Calculated properties

HSE06 predicts that Al2Hf2N5Nb (space group R-3m) has a density of states within about 0.2 eV of the Fermi level of 0.119 states/eV per atom.

HSE06 gives LaSi2SrZn2 (space group P-3m1) a density of states within about 0.2 eV of the Fermi level of 0.317 states/eV per atom.

AM05 predicts that RuRhNiCu (space group Cmm2) has a density of states within about 0.2 eV of the Fermi level of 1.475 states/eV per atom and a mean Fermi velocity of 2.547 10⁵ m/s.

r²SCAN predicts that Ni5Sc4Ti (space group P4/mmm) has a density of states within about 0.2 eV of the Fermi level of 0.775 states/eV per atom.

rMS-RPBEl gives FeGaMn2N (space group P4/mmm) a density of states within about 0.2 eV of the Fermi level of 0.695 states/eV per atom, a spin polarisation near the Fermi level of -59.88 % and a largest spin moment on one atom of 3.121 μB.

WC predicts that TiCo7 (space group Fm-3m) has a density of states within about 0.2 eV of the Fermi level of 1.253 states/eV per atom, a spin polarisation near the Fermi level of -52.51 % and a largest spin moment on one atom of 1.667 μB.

r²SCAN predicts that ordered Sn0.5Ge0.125Si0.375 (space group Cm) (+1.6% biaxial strain in the (001) plane) has a density of states within about 0.2 eV of the Fermi level of 0.037 states/eV per atom, an energy relative to the unstrained cell of 4.743 meV/atom and a mean in-plane stress, positive in tension of 1.757 GPa.

MS-PBEl gives NaO4U (space group R-3m) a density of states within about 0.2 eV of the Fermi level of 0.363 states/eV per atom.

LDA gives PtRu4 (space group Immm) (on the lattice of Ru4Ni) a density of states within about 0.2 eV of the Fermi level of 0.813 states/eV per atom.

BLYP gives AlC2Nb4Zn (space group P-6m2) a density of states within about 0.2 eV of the Fermi level of 0.480 states/eV per atom.

PBEsol+SOC predicts that Ca2CoPt3 (space group R-3m) (remark: not the ground state) has a density of states within about 0.2 eV of the Fermi level of 0.920 states/eV per atom, a largest spin moment on one atom of 1.513 μB and a largest orbital moment on one atom, in size of 0.214 μB.

TPSS gives Cu5Ta (space group P-62m) a density of states within about 0.2 eV of the Fermi level of 0.435 states/eV per atom.

r²SCAN gives Sc4CAs2 (space group I4/mmm) a density of states within about 0.2 eV of the Fermi level of 0.816 states/eV per atom, a shear modulus (Hill average) of 56.47 GPa, a Young's modulus (Hill average) of 141.9 GPa, an elastic constant C11 of 207.2 GPa, an elastic constant C12 of 19.55 GPa and an elastic constant C13 of 50.82 GPa.

rev-vdW-DF2 predicts that Ba2Bi5In (space group I4mm) (-3.6% uniaxial strain along [110]) has a density of states within about 0.2 eV of the Fermi level of 0.552 states/eV per atom.

N12-SX predicts that PbZnTe2 (space group P4/mmm) has a density of states within about 0.2 eV of the Fermi level of 0.215 states/eV per atom and a mean Fermi velocity of 7.117 10⁵ m/s.

AM05 predicts that Hg2PdTa (space group P4/mmm) has a density of states within about 0.2 eV of the Fermi level of 1.032 states/eV per atom and a mean Fermi velocity of 3.235 10⁵ m/s.